DFT results

Formula	Symmetry	System	Method	Surface energy [J/m^2]
tetragonal dinickel boride (Ni₂B)	No. 140	(101) surface plane, 4.8 Å thick	SevenNet-0 (machine-learned potential)	2.02